Computed values

At the r2SCAN on HSE06 geometries level, Ti on Hf's site next to a vacancy of O in HfO2 (Pca21) (charge -2, spin 1, on the O site with 4 Hf at a mean 2.18 Å, about C1 symmetry, nucleus: O with 3 Hf at 2.02 to 2.15 Å, 3.5 Å from the atom with the most spin) (remark: the electron may be partly the host's own; in a test radical the isotropic part was over 25% off the all-electron value) shows a ¹⁷O isotropic hyperfine coupling constant of -4.44 MHz and a uniaxial hyperfine constant b of the oxygen-17 nucleus (A∥ = a + 2b) of -1.11 MHz.
According to HSE06, the Ca_Ga–Fe_Ga pair in beta-gallia (charge -1, spin 5/2, on the Ga site with 6 O at a mean 2.00 Å and the Ga site with 6 O at a mean 2.00 Å, about C1 symmetry, nucleus: O with 2 Ga at 1.82 to 1.92 Å and 1 Fe at 1.98 Å, 1.98 Å from the atom with the most spin) has a ¹⁷O isotropic hyperfine coupling constant of -13.4 MHz, a uniaxial hyperfine constant b of the oxygen-17 nucleus (A∥ = a + 2b) of -2.59 MHz, a net spin within the atom's Voronoi cell of 0.119 electrons, a s-projected spin magnetization within the atom's PAW sphere of 0.008 electrons and a p-orbital spin population in the atom's PAW sphere of 0.094 electrons.